Task: estimate the transition-state theory on ωB97M-V//r²SCAN+rVV10 result for tricarbonyl(1,3-cyclohexadiene)ruthenium adsorbed on a full inhibitor layer of bis(dimethylamino)dimethylsilane (bound by SiMe2(NMe2)2 + H* → SiC4H12N* + C2H7N; 0.7 per nm²) on methylated amorphous SiO2 with 2.8 Si-CH3/nm² and 1.4 OH/nm² (model of SiOCH) (cell footprint 1.45 nm², gas pressure set to 10 Pa) (remark: not checked against measurements; one patch of a glass that a learned potential made; the slab may have a lower form; with estimated vibrations).
Answer: lg θeq for molecular adsorption at 250 °C, with no reactions considered -8.3